DFT results

When elemental gallium-III in I4/mmm, tetragonal is calculated with DFT-HSE06, the calculated band gap is 0.00 eV. Experiment gives Ga (phase not stated) a band gap of 0 eV (a metal, no gap).
When Ti4CuAl3 in P4/mmm is calculated with DFT-PBEsol, the second-order elastic constant C<sub>33</sub> is 184.0 GPa, the second-order elastic constant C<sub>44</sub> is 113.2 GPa, the Poisson's ratio (Hill) is 0.261, the polycrystalline longitudinal elastic wave velocity v<sub>l</sub> is 6.941 km s⁻¹, the aggregate shear-wave velocity V<sub>S</sub> is 3.950 km s⁻¹ and the Debye temperature Θ<sub>D</sub> from the average sound velocity is 527.3 K.
When rhombohedral Pb<sub>2</sub>Zn<sub>3</sub>S<sub>2</sub>Se<sub>3</sub> in R3m, rhombohedral is calculated with PET-OMat-S (machine-learned potential), the formation energy is -0.54 eV/atom.
When orthorhombic Hf<sub>3</sub>Ru in Immm, orthorhombic is calculated with SevenNet-l3i5 (machine-learned potential), the formation energy is -0.33 eV/atom.
We ran DFT-HSE06 on orthorhombic ZrNi<sub>5</sub> in Cmmm, orthorhombic (uniaxial strain ε = +1.6% along [010]) (remark: without LO-TO splitting) and found that its ω<sub>max</sub>(Γ) is 252 cm⁻¹.
When monoclinic MoSTe in Cm, monoclinic (uniaxial strain ε = -1.5% along [010]) is calculated with PET-OMat-S+D3(BJ) (machine-learned potential) (remark: without LO-TO splitting), the ω<sub>max</sub>(Γ) is 420 cm⁻¹.
We ran DFT-PBEsol on monoclinic Ca<sub>3</sub>CoC<sub>4</sub> in C2/m, monoclinic (+0.5% (100) biaxial strain) (remark: doubtful: the cell may not be fully relaxed; without LO-TO splitting) and found that its ω<sub>max</sub>(Γ) is 1622 cm⁻¹.
When MnFeCo6B4 in Amm2 is calculated with DFT-HSE06, the magnetic moment is 1.22 μB/atom.
We ran PET-OMat-S (machine-learned potential) on trigonal Sc<sub>2</sub>Pt<sub>3</sub>Zn in P-3m1, trigonal and found that its second-order elastic constant C<sub>11</sub> is 159.4 GPa, its second-order elastic constant C<sub>12</sub> is 130.0 GPa, its second-order elastic constant C<sub>13</sub> is 95.75 GPa, its second-order elastic constant C<sub>33</sub> is 211.7 GPa and its second-order elastic constant C<sub>44</sub> is -26.25 GPa.
We ran MACE-MPA-0 (machine-learned potential) on orthorhombic Ti<sub>4</sub>N in Cmmm, orthorhombic and found that its formation energy is -0.79 eV/atom.
When AgCuZnSnSe4 in I-4 is calculated with DFT-r2SCAN, the lattice parameter a is 5.835 Å, the cell parameter along the c axis is 11.59 Å, the calculated density is 5.651 g/cc and the mean distance to the closest neighbouring atom is 2.476 Å.
We ran DFT-PBEsol on tetragonal BiCuSeO in P4/nmm, tetragonal (+0.75% (001) biaxial strain) and found that its mean atomic volume is 16.9 A^3/atom.
We ran DFT-r2SCAN on AgTlTe in Pnma and found that its lowest ω<sub>opt</sub>(Γ) (< 0 if imaginary) is 21.60 cm⁻¹.
When cubic MgLaScCd in F-43m, cubic (uniaxial strain ∥ [100]: +2%, transverse dimensions constant) is calculated with DFT-PBEsol, the lowest ω<sub>opt</sub>(Γ) (< 0 if imaginary) is 91.57 cm⁻¹.
When tetragonal AgZn<sub>2</sub>GaO<sub>4</sub> in I-42m, tetragonal is calculated with DFT-PBEsol (remark: without LO-TO splitting), the ω<sub>max</sub>(Γ) is 627 cm⁻¹.
We ran DFT (LDA) on tetragonal zinc orthosilicate (Zn<sub>2</sub>SiO<sub>4</sub>) in I-42m, tetragonal and found that its second-order elastic constant C<sub>13</sub> is 101.0 GPa, its second-order elastic constant C<sub>33</sub> is 117.7 GPa, its second-order elastic constant C<sub>44</sub> is 51.20 GPa, its Poisson's ratio (Hill) is 0.365, its polycrystalline longitudinal elastic wave velocity v<sub>l</sub> is 5.870 km s⁻¹ and its aggregate shear-wave velocity V<sub>S</sub> is 2.705 km s⁻¹.